Simulation summary

amorphous SiO2 with 4.1 OH per nm², butyl(dimethylamino)dimethylsilane adsorbed, 1.45 nm² cell by transition-state theory on rev-vdW-DF2//r2SCAN+rVV10 (remark: not checked against measurements; one patch of a glass that a learned potential made; the slab has a lower form) -> Arrhenius activation energy of molecular desorption at 250 °C 1.10 eV, log10 k$_{des}$ (k$_{des}$ in s⁻¹) for desorption of the intact molecule at 150 °C 6.5, log10 k$_{des}$ (k$_{des}$ in s⁻¹) for desorption of the intact molecule at 250 °C 9.0, log10 k$_{des}$ (k$_{des}$ in s⁻¹) for desorption of the intact molecule at 350 °C 10.7, log10 k$_{des}$ (k$_{des}$ in s⁻¹) for desorption of the intact molecule at 450 °C 11.9